FeTe in I4/m / PBEsol+DMFT / largest long-lived d-shell local moment in the paramagnetic state 2.146 μ_B / max. instantaneous d moment 2.540 μ_B
Mg2N4SiSn in I-4 / r2SCAN+D3(BJ) (remark: doubtful: it includes the strain energy of another functional's geometry) / heat of formation -0.9 eV/atom
Cu2GeHgS4 in C2 / r2SCAN meta-GGA / E − E(I-42m ordering) 16.84 meV atom⁻¹
Cl6CsI in R-3 / HSE06 hybrid DFT / theoretical energy gap 3.3 eV
N5Ti4 in I4/m, +5.4% shear strain between [110] and [001] / GFN1-xTB (tight binding) / strain-induced change in total energy 9.290 meV atom⁻¹ / stress in shear 5.834 GPa
Co3Cu2Ni2 in R3m, at 3 GPa / MS-B86bl / density of states N(E) averaged over approximately E_F ± 0.2 eV 0.737 states/eV per atom / spin polarization P close to the Fermi level -59.79 % / maximum site-projected spin moment 1.824 μ_B
LaNiSb in P63/mmc, +2.4% biaxial strain in the (10-10) plane / GGA-PBEsol / density of states N(E) averaged over approximately E_F ± 0.2 eV 0.541 states/eV per atom / strain-induced change in total energy 7.756 meV atom⁻¹ / mean in-plane stress σ_∥ (positive = tensile) 2.241 GPa
gadolinium cuprate (Gd2CuO4) in I4/mmm, at 2 GPa / HSE06 hybrid DFT (remark: doubtful: a missing or small moment may come from starting with too little spin, or none) / net spin moment 2.0 Bohr magnetons per atom